crystal; symmetry; system; method; remark; result; experiment
YNi₄Zn₈; I4/mmm, no. 139; (100)-oriented surface; RPBE; -; "DFT (RPBE) adsorption energy for H* -0.27 eV; CO adsorption energy using the revised PBE functional of Hammer, Hansen and Nørskov -1.166 eV; ΔE(*H) − ΔE(*CO) (GGA-RPBE) 0.90 eV"; -
RaNiO₃; P6₃/mmc, no. 194; -; r2SCAN+U; -; computed minimum direct band gap 1.93 eV; -
scheelite-type BiAsO₄; -; -; DFT-r2SCAN; -; "volumetric mass density 7.60 g cm⁻³; energy relative to competing phases -136 meV/atom; cohesive energy of the solid 4.18 eV per atom"; density 7.64 g/cm³ (tetrarooseveltite, scheelite type, from X-ray cell)
CaAs₂O₆; P-31m, no. 162; (10-11)-oriented surface; DFT-r2SCAN; -; "semilocal EA 3.65 eV; IE (semilocal DFT) 8.27 eV"; -
LiCePd₂As₂; P-3m1, no. 164; face: (0 0 1); r2SCAN, with faces that a learned potential relaxed and DFT didn't; -; E_form of a 5 nm particle from MLFF-relaxed slabs not re-relaxed in DFT -0.824 eV per atom; -
Tl3S4; R-3m; (0001) surface; r2SCAN+rVV10; -; surface energy σ 0.16 J/m²; -
CeAsO; I4/mmm, no. 139; -; DFT-r2SCAN; -; formation energy from the elements -2.49 eV per atom; -
langasite-type Sr₃Ga₃TaSi₂O₁₄; -; Cuᵢ center; r2SCAN, against HSE06's band edges; -; "donor ionization energy ΔE_D from the conduction band edge 1.03 eV; trap depth of the deepest defect level, relative to the nearest band edge 2.29 eV; acceptor level above the VBM 4.78 eV"; -
Ag₂In₂SeS₃; C2, no. 5; (101)-oriented surface; the study of adsorption in HSE06+D4 (starting from r2SCAN+rVV10's structures); -; CO adsorption energy (HSE06+D4) -0.33 eV; -
Mo₃Zn₂N; P4₁32, no. 213; Bᵢ center; DFT-r2SCAN; -; "binding energy of an extra boron atom to the host lattice -2.49 eV; effective volume of one added boron atom 10.6 Å³; ΔM_tot of the cell on adding one B atom 0.00 Bohr magnetons"; -
CaGeSe₂; Pm, no. 6; V_Ge⁰ center, Ge-rich regime; r2SCAN+rVV10; -; formation energy 0.76 eV; -
Zn2Mn3O8; P63mc; -; DFT-HSE06; the magnetic order is undecided; "largest atomic magnetic moment 2.59 Bohr magnetons; saturation magnetic polarisation J_s 0.79 T; energy gain of the FM state over the most stable alternative spin configuration 0.0 meV per magnetic atom"; -
Hf₂ZrN; C2/c, no. 15; (100)-oriented surface; DFT-r2SCAN; -; surface energy σ 2.09 J/m²; -
(H₃O)₄RhHfF₁₂; P-1, no. 2; -; r2SCAN+rVV10; the magnetic order is undecided; "largest atomic magnetic moment 0.58 Bohr magnetons; saturation magnetic polarisation J_s 0.04 T; energy gain of the FM state over the most stable alternative spin configuration 0.0 meV per magnetic atom"; -
HfTiO₄; Cmmm, no. 65; -; DFT-r2SCAN; -; magnetization M 0.00 μB per atom; -
Ni₅B₂; C2/c, no. 15; (100)-oriented surface, ISPIN = 1; DFT-PBEsol; -; vacuum work function 4.30 eV; -